Computed values

[DFT (r2SCAN)] KFeS2 (C2/c): rms displacement u_rms of K along [100] at T = 298 K = 0.177 angstrom, RMS atomic displacement (K, b axis, 298 K) = 0.169 angstrom, rms displacement of K along c at 298 K = 0.175 angstrom, rms displacement u_rms of Fe along [100] at T = 298 K = 0.124 angstrom, RMS atomic displacement (Fe, b axis, 298 K) = 0.133 angstrom, rms displacement of Fe along c at 298 K = 0.099 angstrom
[DFT (r2SCAN)] Sm2SiO4Se (No. 57): rms displacement u_rms of O along [100] at T = 298 K = 0.075 angstrom, RMS atomic displacement (O, b axis, 298 K) = 0.077 angstrom, rms displacement of O along c at 298 K = 0.077 angstrom, rms displacement u_rms of Se along [100] at T = 298 K = 0.087 angstrom, RMS atomic displacement (Se, b axis, 298 K) = 0.099 angstrom, rms displacement of Se along c at 298 K = 0.086 angstrom
[r²SCAN+rVV10] BaAl2Se2S2 (No. 66): rms displacement u_rms of Ba along [100] at T = 298 K = 0.137 angstrom, RMS atomic displacement (Ba, b axis, 298 K) = 0.102 angstrom, rms displacement of Ba along c at 298 K = 0.110 angstrom, rms displacement u_rms of Al along [100] at T = 298 K = 0.085 angstrom, RMS atomic displacement (Al, b axis, 298 K) = 0.113 angstrom, rms displacement of Al along c at 298 K = 0.113 angstrom
[r²SCAN+rVV10] C4H8Cl2CoO2 (No. 15): rms displacement u_rms of Co along [100] at T = 298 K = 0.128 angstrom, RMS atomic displacement (Co, b axis, 298 K) = 0.106 angstrom, rms displacement of Co along c at 298 K = 0.123 angstrom, rms displacement u_rms of H along [100] at T = 298 K = 0.186 angstrom, RMS atomic displacement (H, b axis, 298 K) = 0.195 angstrom, rms displacement of H along c at 298 K = 0.210 angstrom
[DFT (r2SCAN)] Ga4SiO8 (No. 12): rms displacement u_rms of Ga along [100] at T = 298 K = 0.064 angstrom, RMS atomic displacement (Ga, b axis, 298 K) = 0.055 angstrom, rms displacement of Ga along c at 298 K = 0.062 angstrom, rms displacement u_rms of Si along [100] at T = 298 K = 0.071 angstrom, RMS atomic displacement (Si, b axis, 298 K) = 0.060 angstrom, rms displacement of Si along c at 298 K = 0.065 angstrom
[DFT (r2SCAN)] Ba2HfTiO6 (No. 99): rms displacement of Ba along c at 298 K = 0.077 angstrom, u_rms,⊥c(Ba, 298 K) = 0.074 angstrom, rms displacement of Hf along c at 298 K = 0.051 angstrom, u_rms,⊥c(Hf, 298 K) = 0.054 angstrom, rms displacement of Ti along c at 298 K = 0.067 angstrom, u_rms,⊥c(Ti, 298 K) = 0.059 angstrom
[DFT (r2SCAN)] CrVS3 (No. 11): rms displacement u_rms of Cr along [100] at T = 298 K = 0.073 angstrom, RMS atomic displacement (Cr, b axis, 298 K) = 0.068 angstrom, rms displacement of Cr along c at 298 K = 0.077 angstrom, rms displacement u_rms of V along [100] at T = 298 K = 0.089 angstrom, RMS atomic displacement (V, b axis, 298 K) = 0.075 angstrom, rms displacement of V along c at 298 K = 0.080 angstrom
[r²SCAN+U] La2ZnVO6 (No. 14): rms displacement u_rms of V along [100] at T = 298 K = 0.062 angstrom, RMS atomic displacement (V, b axis, 298 K) = 0.064 angstrom, rms displacement of V along c at 298 K = 0.063 angstrom, rms displacement u_rms of O along [100] at T = 298 K = 0.084 angstrom, RMS atomic displacement (O, b axis, 298 K) = 0.089 angstrom, rms displacement of O along c at 298 K = 0.083 angstrom
[r²SCAN+U] Mg2V3O8 (No. 12): rms displacement u_rms of Mg along [100] at T = 298 K = 0.077 angstrom, RMS atomic displacement (Mg, b axis, 298 K) = 0.085 angstrom, rms displacement of Mg along c at 298 K = 0.084 angstrom, rms displacement u_rms of V along [100] at T = 298 K = 0.071 angstrom, RMS atomic displacement (V, b axis, 298 K) = 0.071 angstrom, rms displacement of V along c at 298 K = 0.064 angstrom
[r²SCAN+U+rVV10] CsTl2MnCl5 (No. 140): rms displacement of Cs along c at 298 K = 0.186 angstrom, u_rms,⊥c(Cs, 298 K) = 0.147 angstrom, rms displacement of Tl along c at 298 K = 0.160 angstrom, u_rms,⊥c(Tl, 298 K) = 0.202 angstrom, rms displacement of Mn along c at 298 K = 0.129 angstrom, u_rms,⊥c(Mn, 298 K) = 0.156 angstrom
[r²SCAN+rVV10] Cs2Se3 (No. 36): rms displacement u_rms of Cs along [100] at T = 298 K = 0.186 angstrom, RMS atomic displacement (Cs, b axis, 298 K) = 0.156 angstrom, rms displacement of Cs along c at 298 K = 0.174 angstrom, rms displacement u_rms of Se along [100] at T = 298 K = 0.164 angstrom, RMS atomic displacement (Se, b axis, 298 K) = 0.165 angstrom, rms displacement of Se along c at 298 K = 0.173 angstrom
[r²SCAN+U] Sr6ScCr(BO3)6 (R-3): rms displacement of Sr along c at 298 K = 0.080 angstrom, u_rms,⊥c(Sr, 298 K) = 0.081 angstrom, rms displacement of Sc along c at 298 K = 0.066 angstrom, u_rms,⊥c(Sc, 298 K) = 0.070 angstrom, rms displacement of Cr along c at 298 K = 0.057 angstrom, u_rms,⊥c(Cr, 298 K) = 0.065 angstrom
[r²SCAN+rVV10] GaC4N2H4Cl3 (No. 15): rms displacement u_rms of N along [100] at T = 298 K = 0.146 angstrom, RMS atomic displacement (N, b axis, 298 K) = 0.166 angstrom, rms displacement of N along c at 298 K = 0.148 angstrom, rms displacement u_rms of H along [100] at T = 298 K = 0.271 angstrom, RMS atomic displacement (H, b axis, 298 K) = 0.232 angstrom, rms displacement of H along c at 298 K = 0.233 angstrom
[DFT (r2SCAN)] BaLu2S4 (No. 62): rms displacement u_rms of Ba along [100] at T = 298 K = 0.091 angstrom, RMS atomic displacement (Ba, b axis, 298 K) = 0.085 angstrom, rms displacement of Ba along c at 298 K = 0.096 angstrom, rms displacement u_rms of Lu along [100] at T = 298 K = 0.086 angstrom, RMS atomic displacement (Lu, b axis, 298 K) = 0.079 angstrom, rms displacement of Lu along c at 298 K = 0.082 angstrom
[DFT (r2SCAN)] CaCuO2 (No. 65): rms displacement u_rms of Ca along [100] at T = 298 K = 0.087 angstrom, RMS atomic displacement (Ca, b axis, 298 K) = 0.083 angstrom, rms displacement of Ca along c at 298 K = 0.088 angstrom, rms displacement u_rms of Cu along [100] at T = 298 K = 0.063 angstrom, RMS atomic displacement (Cu, b axis, 298 K) = 0.067 angstrom, rms displacement of Cu along c at 298 K = 0.097 angstrom
[DFT (r2SCAN)] indium orthovanadate (InVO4) (No. 30): rms displacement u_rms of In along [100] at T = 298 K = 0.066 angstrom, RMS atomic displacement (In, b axis, 298 K) = 0.071 angstrom, rms displacement of In along c at 298 K = 0.070 angstrom, rms displacement u_rms of V along [100] at T = 298 K = 0.060 angstrom, RMS atomic displacement (V, b axis, 298 K) = 0.071 angstrom, rms displacement of V along c at 298 K = 0.080 angstrom